Computed values

* Ba$_3$ZrTi$_2$O$_9$ (space group P4/mmm), +1% biaxial strain in the (001) plane: PBEsol calculated band gap 1.73 eV
* cristobalite-type BAsO$_4$, +3% uniaxial strain along [110]: PBE lattice constant a 4.660 Å, lattice constant c 6.786 Å, density 3.376 g/cm³, mean distance to the nearest neighbour 1.523 Å, shortest distance from O to its first shell of neighbours 1.482 Å, longest distance from O to its first shell of neighbours 1.483 Å [experiment: unstrained BAsO4 (I-4): a = 4.458, c = 6.796 Å; unstrained BAsO4 (tetragonal, I-4): density = 3.64 g/cm³ (298 K)]
* Hf$_2$NSe (space group Pmm2): MS2 formation energy -1.18 eV/atom
* SrZrGaSb (space group Amm2): SevenNet-0 (machine-learned potential) (remark: doubtful: it relaxed to a cell whose proportions differ from the given one's by over 8%) bulk modulus 57 GPa
* ZrTaSi$_2$ (space group Pmmm): PBEsol volume 16.4 Å³/atom
* Sn$_3$C (space group P3m1): TPSS formation energy 0.46 eV/atom
* NbWS$_2$Se$_2$ (space group P3m1): GFN1-xTB (tight binding) lowest optical phonon at the zone centre (negative if imaginary) 14.59 cm⁻¹
* BAlN2 (space group P-4m2): PBE static dielectric constant 10.7
* Ta$_4$W$_4$SiCN$_4$ (space group C222): MACE-MPA-0 (machine-learned potential) formation energy -0.29 eV/atom
* GaAlAsP (space group Pmm2): PBEsol calculated smallest direct gap 1.331 eV
* In$_3$AlGa$_2$P$_6$ (space group P31m): GW (G0W0 from PBE) calculated smallest direct gap 1.745 eV
* monoclinic InAlGa2S6 (space group Cm): MACE-MPA-0 (machine-learned potential) volume 20.9 Å³/atom
* CuGaI$_4$ (space group I$\bar{4}$), +2.25% biaxial strain in the (001) plane: LDA calculated band gap 1.67 eV
* Ba$_2$ZrTiO$_6$ (space group Fm$\bar{3}$m), at 2.5 GPa: LDA electron effective mass 0.59 m_e
* Ba$_2$TiRuO$_6$ (space group C2/m): PBE mean distance from the Ti site to its 6 nearest neighbours 2.035 Å
* TlCrW2O8 (space group P-3m1): PBE+U volume 18.5 Å³/atom
* WMo$_3$S$_8$ (space group Imm2), -1.5% biaxial strain in the (010) plane: PBE+D3(BJ) longest distance from W to its first shell of neighbours 2.396 Å, strain normal to the (010) plane 0.523 %
* HgZn2S3 (space group P3m1): PET-MAD-S 1.6 (machine-learned potential) volume 21.6 Å³/atom
* PbSrZr$_2$O$_6$ (space group Cmmm): SevenNet-0+D3(BJ) (machine-learned potential) formation energy -2.93 eV/atom
* ScLuO3 (space group I4/mcm): vdW-DF-cx formation energy -3.20 eV/atom
* Li$_6$SbBi (space group R$\bar{3}$m), +0.5% biaxial strain in the (0001) plane: SCAN volume 18.1 Å³/atom
* CdSnO$_2$ (space group P4mm): rev-vdW-DF2 volume 17.4 Å³/atom
* PbSiGe$_2$ (space group P$\bar{4}$m2): PBEsol volume 25.8 Å³/atom
* AgCu$_3$Ni$_2$Sn$_2$ (space group R3m), at 10 GPa: PBE density of states within about 0.2 eV of the Fermi level 0.381 states/eV per atom